DFT results

## amorphous SiO2 with 4.1 OH per nm², band of the O-H stretch of OH bonded to Hf (the lower in wavenumber of 2 such; one mode per cell) at the reacting site before the step O-H* + O-Hf(OH)3* → (O)2Hf(OH)2* + H2O (earlier: HfCl4 binds at O-H and loses Cl as HCl, then H2O replaces the grafted group's Cl with OH, releasing HCl (three times)), 1.5 nm² cell
PBEsol results
remark: not checked against measurements; one small patch, and a learned potential made the glass; rough, from few k-points
IR intensity per cell summed over both in-plane directions: 53 km/mol